{"formula": "NaLi2PBr6", "sg": "R-3, no. 148", "xc": "GGA-PBEsol", "remark": "without LO-TO splitting", "highest Γ-point phonon frequency [1/cm]": 347}
{"formula": "InGaI6", "sg": "C2, no. 5", "xc": "PET-MAD-S 1.6+D3(BJ) (machine-learned potential)", "bulk modulus K [GPa]": 15}
{"formula": "Sc3ZrN4", "sg": "Cmmm", "xc": "GGA-PBEsol", "volume per atom [Å^3/atom]": 11}
{"formula": "SbGa3NAs3", "sg": "Pm, no. 6", "xc": "r²SCAN", "formation energy [eV atom⁻¹]": -0.1}
{"formula": "CuPtSb", "sg": "F-43m, no. 216", "xc": "r²SCAN", "formation energy [eV atom⁻¹]": -0.2}
{"formula": "BaZrP2", "sg": "R-3m, no. 166", "xc": "GAM", "volume per atom [Å^3/atom]": 25}
{"formula": "Li4TeS3", "sg": "P1, no. 1", "xc": "r2SCAN+D3(BJ)-ATM", "remark": "doubtful: it includes the strain energy of another functional's geometry", "ΔH_mix relative to LiS (P-1) and LiTe (P-1) [meV per atom]": 29.81}
{"formula": "RbKLiAs", "sg": "P21/m, no. 11", "xc": "HSE06", "electron effective mass m* [m0]": 0.18}
{"formula": "Sn2As2STe4", "sg": "P-3m1", "xc": "LDA", "lowest Γ-point phonon frequency excluding acoustic modes (imaginary reported as negative) [1/cm]": 19.49}
{"formula": "WCu2Al", "sg": "P4mm, no. 99", "xc": "HSE06", "theoretical band gap E_g [eV]": 0.0}
{"formula": "Pb4CdSTe4", "sg": "R-3m, no. 166", "case": "P = 6 GPa", "xc": "GGA-PBEsol", "remark": "doubtful: the gap is so narrow that the bands may be crossed or inverted", "theoretical E_g (direct) [eV]": 0.389}
{"formula": "SnC (tin carbide)", "sg": "P42/mnm, no. 136", "xc": "r2SCAN+D3(BJ)", "volume per atom [Å^3/atom]": 17}
{"formula": "InGaAlN3", "sg": "P3m1, no. 156", "case": "P = 10 GPa", "xc": "GGA-PBEsol", "lowest Γ-point phonon frequency excluding acoustic modes (imaginary reported as negative) [1/cm]": 86.37, "average lattice thermal conductivity at room temperature [W/mK]": 76.35, "κ_lat ⊥ c at room temperature [W/mK]": 92.95, "c-axis lattice thermal conductivity at room temperature [W/mK]": 43.15, "Tr(κ_L)/3 at room temperature with zero isotopic mass variance [W/mK]": 78.97}
{"formula": "Al2AsSb", "sg": "P-4m2, no. 115", "case": "(001) biaxial strain, ε = +1.2%", "xc": "PET-OMAD-S (machine-learned potential)", "remark": "without LO-TO splitting", "highest Γ-point phonon frequency [1/cm]": 342}
{"formula": "TiN (titanium nitride)", "sg": "P63/mmc, no. 194", "xc": "PBEsol+DMFT", "largest paramagnetic-state d-shell local moment at long times [Bohr magnetons]": 0.091, "maximum instantaneous local moment of a d shell [Bohr magnetons]": 1.401, "quasiparticle mass renormalization": 1.197}
{"formula": "Fe2Pd2Al", "sg": "R-3m, no. 166", "xc": "HSE06", "DOS near E_F (about ±0.2 eV) [states/eV per atom]": 0.427, "spin polarization around the Fermi energy [%]": -51.85, "elastic stiffness coefficient c11 [GPa]": 218.3, "elastic stiffness coefficient c12 [GPa]": 108.3, "elastic stiffness coefficient c13 [GPa]": 89.40, "elastic stiffness coefficient c33 [GPa]": 206.3}
{"formula": "Ba4GeP", "sg": "P4/mmm, no. 123", "case": "[110]–[001] shear strain: +3.6%", "xc": "HISS", "DOS near E_F (about ±0.2 eV) [states/eV per atom]": 0.545, "energy relative to the unstrained structure [meV per atom]": 1.411, "shear stress component [GPa]": 0.313}
{"formula": "WMo3C4", "sg": "P-6m2, no. 187", "xc": "GGA-PBEsol", "electrical resistivity at 300 K [μΩ cm]": 8}
{"formula": "cubic ZrPt3", "case": "(001) biaxial strain, ε = +1.5%", "xc": "HSE06", "lowest Γ-point phonon frequency excluding acoustic modes (imaginary reported as negative) [1/cm]": 103.8}
{"formula": "Y2CoRu3P4", "sg": "C222, no. 21", "case": "(001) biaxial strain, ε = +2%", "xc": "GGA-PBEsol", "lowest Γ-point phonon frequency excluding acoustic modes (imaginary reported as negative) [1/cm]": 93.58}
{"formula": "3R-niobium diselenide", "sg": "R3m, no. 160", "case": "under uniaxial strain of -0.5% in the [11-20] direction", "xc": "rVV10", "DOS near E_F (about ±0.2 eV) [states/eV per atom]": 0.988, "mean magnitude of the group velocity on the Fermi surface [10⁵ m/s]": 2.246, "energy relative to the unstrained structure [meV per atom]": 0.198, "applied uniaxial stress (σ > 0 for tension) [GPa]": -0.588}
{"formula": "RbCaCO3F", "sg": "P-6m2, no. 187", "xc": "r²SCAN", "theoretical E_g (direct) [eV]": 4.972}
{"formula": "Pt2AuCu", "sg": "P4/mmm, no. 123", "case": "keeping the Ni2AuCu lattice", "xc": "TPSS", "theoretical band gap E_g [eV]": 0.0}
{"formula": "Sb4Se3", "sg": "Pnma, no. 62", "xc": "DD-RSH-CAM", "theoretical E_g (direct) [eV]": 1.870}
{"formula": "MnCu2Al", "sg": "Fm-3m", "case": "on the lattice of MnNi2Al", "xc": "HISS", "theoretical band gap E_g [eV]": 0.0, "measured": "unstrained MnCu2Al (Heusler, Fm-3m): band gap 0 eV (metallic, no gap)"}
{"formula": "ZnCd3Te4", "sg": "I-42m", "xc": "r²SCAN", "volume per atom [Å^3/atom]": 33}
{"formula": "CdZrIrNi", "sg": "F-43m", "xc": "GGA-PBEsol", "lowest Γ-point phonon frequency excluding acoustic modes (imaginary reported as negative) [1/cm]": 125.3}
{"formula": "NaSr2LaSe4", "sg": "P2/m", "case": "-1% biaxial strain in the (001) plane", "xc": "r²SCAN", "lowest Γ-point phonon frequency excluding acoustic modes (imaginary reported as negative) [1/cm]": 64.86, "average electronic part of the relative permittivity": 5.136, "zero-frequency electronic refractive index (directional average)": 2.266}
{"formula": "CaY2InS", "sg": "P4/mmm, no. 123", "xc": "GGA-PBEsol", "volume per atom [Å^3/atom]": 27}
{"formula": "AuInSn", "sg": "P42/mmc, no. 131", "xc": "GGA-PBEsol", "bulk modulus K [GPa]": 74}
{"formula": "NiCu2Si", "sg": "I4/mmm", "xc": "LDA (VWN)", "theoretical band gap E_g [eV]": 0.0}
{"formula": "stannite copper cadmium tin sulfide", "xc": "PET-OMAD-S (machine-learned potential)", "isotropic shear modulus μ (Hill approximation) [GPa]": 23.00, "VRH-averaged elastic modulus E [GPa]": 62.33, "elastic stiffness coefficient c11 [GPa]": 89.95, "elastic stiffness coefficient c12 [GPa]": 65.10, "elastic stiffness coefficient c13 [GPa]": 61.64, "elastic stiffness coefficient c33 [GPa]": 87.99}